{"compound": "CuI4Li3", "space_group": "I-42m, No. 121", "method": "r2SCAN + spin-orbit coupling", "r²SCAN energy gap with spin-orbit interaction [eV]": 3.34}
{"compound": "Rb2SnO3", "space_group": "Cmcm", "method": "r2SCAN + spin-orbit coupling", "r²SCAN energy gap with spin-orbit interaction [eV]": 2.97}
{"compound": "AgRhS2", "space_group": "P63/mmc, No. 194", "method": "r2SCAN + spin-orbit coupling", "r²SCAN energy gap with spin-orbit interaction [eV]": 0.88}
{"compound": "AsBiO3", "space_group": "P21/c, No. 14", "method": "r2SCAN + spin-orbit coupling", "r²SCAN energy gap with spin-orbit interaction [eV]": 2.60}